First-principles data

With r2SCAN+rVV10, we obtain for the band of the P-H stretch of PH2 bonded to Si (2 modes per cell) at the reacting site after the step PH3(g) → PH2* + H* (at the two atoms of one dimer (bare Si and bare Ge)) on clean 2×1-reconstructed Si(001) surface (2.4 nm² supercell) (remark: not checked against measurements; this method's intensities are noisy on Si and Ge, and weak ones by twofold or more; the product may have lower forms) an IR intensity per cell from the dynamic dipole normal to the surface of 3.2 km/mol.
With r2SCAN+rVV10, we obtain for the band of the bend of CH bonded to two C and Ru (mixed with the C-C stretch of CH bonded to two C and Ru; the highest in wavenumber of 5 such; 2 modes per cell) at the reacting site after the step O-H* + RuCp2 → O-Ru(C5H5)* + CpH on Q³ α-cristobalite SiO<sub>2</sub>(101) surface (4.9 SiOH nm⁻²) (1.6 nm² supercell) (remark: not checked against measurements; the product may have lower forms) an IR intensity per cell from the dynamic dipole normal to the surface of 0.7 km/mol.